Calculated properties

(110)-oriented Hf2MnCo surface in P4/mmm, 8.8 Å thick layer
functional: DFT (PBEsol)
remark: doubtful
mean nearest-neighbour distance: 2.590 Å
distance between the top and bottom atomic planes of the slab: 6.596 Å
minimum interatomic distance: 2.528 Å